DFT results

trigonal HfSn₄S₆Se₄ [P3m1], +1.5% biaxial strain in the (0001) plane by rVV10 => V/N 25.1 Å^3/atom